{"formula": "6-layer stack of BN in Ab Ca Ab Ca Ab Bc stacking", "case": "sites labeled bottom to top, uppercase for anions and lowercase for cations", "xc": "HSE06 on r2SCAN+rVV10 geometries", "remark": "not checked against measurements", "mean electrostatic potential at layer 2's atoms minus layer 1's (from the bottom) [mV]": -86.8, "mean electrostatic potential at layer 3's atoms minus layer 2's (from the bottom) [mV]": 111.9, "mean electrostatic potential at layer 4's atoms minus layer 3's (from the bottom) [mV]": -111.1, "mean electrostatic potential at layer 5's atoms minus layer 4's (from the bottom) [mV]": 112.8, "mean electrostatic potential at layer 6's atoms minus layer 5's (from the bottom) [mV]": 91.1}
{"formula": "a 6-layer stack of WS2 in AbA BcB CaC AbA BcB AbA stacking", "case": "sites lettered from the bottom, anions in capitals", "xc": "HSE06 on r2SCAN+rVV10 geometries", "remark": "not checked against measurements", "mean electrostatic potential at layer 2's atoms minus layer 1's (from the bottom) [mV]": -41.7, "mean electrostatic potential at layer 3's atoms minus layer 2's (from the bottom) [mV]": -49.3, "mean electrostatic potential at layer 4's atoms minus layer 3's (from the bottom) [mV]": -49.7, "mean electrostatic potential at layer 5's atoms minus layer 4's (from the bottom) [mV]": -49.3, "mean electrostatic potential at layer 6's atoms minus layer 5's (from the bottom) [mV]": 41.1}